First-principles data

HSE gives the V$_{\mathrm{Hf}}$ defect in monoclinic hafnia (space group P2$_{1}$/c, No. 14) (total magnetic moment 0 μB for q = -2 and 1 μB for q = -3, metastable configuration at q = -2) (remark: one charge is never the lowest (negative U); the carrier changes its orbital on the way; one vibration describes it poorly; the host also self-traps holes; from an extrapolated curve; such barriers missed their lab check, and real ones can be far lower) a Marcus activation energy for hole capture by the defect in charge state -3 of 0.21 eV.

DD-r²SCAN predicts that the Al$_{\mathrm{Zn}}$-V$_{\mathrm{O}}$ associate in monoclinic IGZO (space group P2/m, No. 10) (ordered cation arrangement, at the O site with 3 In and 1 Zn nearest neighbours, mean distance 2.12 Å, net magnetization 1 μB in charge state +2 and 0 μB in charge state +1, metastable structure in charge state +1) (remark: one charge is never the lowest (negative U); the pair isn't bound at some charges; such barriers missed their lab check, and real ones can be far lower) has an activation barrier for capture of an electron at charge +2, Marcus model of 0.00 eV, a classical hole capture barrier at charge +1 from the configuration coordinate diagram of 1.15 eV and a Marcus activation energy for hole capture by the defect in charge state +1 of 1.37 eV.

HSE predicts that the V$_{\mathrm{Ga}}$ defect in alpha-gallium nitride (μ$_{tot}$(q = -1) = 2 μB, μ$_{tot}$(q = -2) = 1 μB) (remark: the carrier changes its orbital on the way; such barriers missed their lab check, and real ones can be far lower) has an activation barrier for capture of an electron at charge -1, Marcus model of 0.32 eV and a Marcus activation energy for hole capture by the defect in charge state -2 of 0.75 eV.

r²SCAN gives the Rh$_{\mathrm{Al}}$ defect in corundum (aluminum oxide) (μ$_{tot}$(q = -2) = 2 μB, μ$_{tot}$(q = -3) = 1 μB) (remark: one charge is never the lowest (negative U); one vibration describes it poorly; from an extrapolated curve; such barriers missed their lab check, and real ones can be far lower) an activation barrier for capture of an electron at charge -2, Marcus model of 0.63 eV and a Marcus activation energy for hole capture by the defect in charge state -3 of 2.14 eV.

DD-r²SCAN gives a vacancy of Zr in HfZrO4 (space group Pc) (net spin 0 μB at charge -2 and 1 μB at charge -3, in a metastable form at charge -2) (remark: a lower electronic state was found; one charge is never the lowest (negative U); the host also self-traps holes; from an extrapolated curve; such barriers missed their lab check, and real ones can be far lower) a Marcus activation energy for hole capture by the defect in charge state -3 of 0.19 eV.

DD-r²SCAN predicts that the Ag$_{\mathrm{Si}}$-H$_{\mathrm{i}}$ associate in c-silicon (μ$_{tot}$(q = +1) = 1 μB, μ$_{tot}$(q = 0) = 2 μB) (remark: the spin is unsure; such barriers missed their lab check, and real ones can be far lower) has an activation barrier for capture of an electron at charge +1, Marcus model of 1.88 eV and a Marcus activation energy for hole capture by the defect in charge state 0 of 0.02 eV.

r²SCAN predicts that the Cd$_{\mathrm{Si}}$ defect in beta-silicon nitride (space group P6$_{3}$/m, No. 176) (μ$_{tot}$(q = +1) = 1 μB, μ$_{tot}$(q = 0) = 2 μB) (remark: the spin is unsure; a lower electronic state was found; one vibration describes it poorly; the carrier changes its orbital on the way; one charge would lose its carrier to a band; from an extrapolated curve; such barriers missed their lab check, and real ones can be far lower) has an activation barrier for capture of an electron at charge +1, Marcus model of 0.05 eV, a classical hole capture barrier at charge 0 from the configuration coordinate diagram of 1.32 eV and a Marcus activation energy for hole capture by the defect in charge state 0 of 1.53 eV.

HSE predicts that Cu on In's site in bixbyite In2O3 (space group Ia-3) (on the In site with 6 O neighbours at a mean 2.18 Å, net spin 2 μB at charge 0 and 1 μB at charge -1, in a metastable form at charge -1) (remark: the host also self-traps holes; such barriers missed their lab check, and real ones can be far lower) has a Marcus activation energy for hole capture by the defect in charge state -1 of 0.17 eV.

HISS predicts that the Li$_{\mathrm{Ga}}$ defect in beta-gallium(III) oxide (4-coordinate Ga site, mean Ga–O bond length 1.84 Å, spin-only moments 3 μB (charge +1) and 2 μB (charge 0), charge 0 in a higher-lying local minimum) (remark: the spin is unsure; such barriers missed their lab check, and real ones can be far lower) has an activation barrier for capture of an electron at charge +1, Marcus model of 0.85 eV.

HISS gives the Ru$_{\mathrm{Ge}}$ defect in diamond-cubic germanium (μ$_{tot}$(q = 0) = 0 μB, μ$_{tot}$(q = -1) = 1 μB) (remark: the carrier changes its orbital on the way; such barriers missed their lab check, and real ones can be far lower) an activation barrier for capture of an electron at charge 0, Marcus model of 0.00 eV and a Marcus activation energy for hole capture by the defect in charge state -1 of 0.78 eV.

HISS gives the Rh$_{\mathrm{Si}}$ defect in 4H-silicon carbide (h configuration on the Si sublattice, M(q = 0) = 1 μ_B, M(q = -1) = 2 μ_B) (remark: such barriers missed their lab check, and real ones can be far lower) an activation barrier for capture of an electron at charge 0, Marcus model of 0.64 eV.

r²SCAN predicts that the V$_{\mathrm{Si}}$ defect in zincblende SiGe (chemically ordered alloy, total spin moment of 2 μ_B in the -2 charge state and 1 μ_B in the -3 charge state) (remark: the spin is unsure; one charge would lose its carrier to a band; the carrier changes its orbital on the way; such barriers missed their lab check, and real ones can be far lower) has an activation barrier for capture of an electron at charge -2, Marcus model of 0.12 eV and a Marcus activation energy for hole capture by the defect in charge state -3 of 2.25 eV.

DD-r²SCAN predicts that the C$_{\mathrm{i}}$ defect in wurtzite aluminum nitride (space group P6$_{3}$mc, No. 186) (μ$_{tot}$(q = +1) = 1 μB, μ$_{tot}$(q = 0) = 2 μB) (remark: the spin is unsure; such barriers missed their lab check, and real ones can be far lower) has an activation barrier for capture of an electron at charge +1, Marcus model of 1.19 eV and a Marcus activation energy for hole capture by the defect in charge state 0 of 1.01 eV.